Crystal, Case, Theory, Remark, Result
CCH2CH2C adsorbed on Ir(111) with an O precoverage of 5.8 nm⁻², A = 1.03 nm², RPBE//rev-vdW-DF2, the same calculation in rev-vdW-DF2 missed its lab check on clean surfaces, "formation energy (reference species: CH4(g), H2(g)) 4.90 eV; change in adsorption energy relative to the clean surface (positive = weaker binding) 0.87 eV"
gas-phase reaction Ge(iBu)4 → Ge(iBu)3 + iBu, -, PBE0-D3(BJ), -, bond dissociation energy at 298 K (as an enthalpy) 311.7 kJ mol⁻¹; ΔS_rxn at 298 K and 1 bar 236 J/(mol K)